{"formula": "Sr6SnGeO2", "sg": "P4/mmm, No. 123", "case": "(1,1) superlattice", "xc": "PBE+D3", "atomic volume [Å³ per atom]": 26.7}
{"formula": "PtAg2Au2 intermetallic", "sg": "P2/c, No. 13", "case": "(2,2) superlattice", "xc": "PET-OMat-S (machine-learned potential)", "atomic volume [Å³ per atom]": 17.2}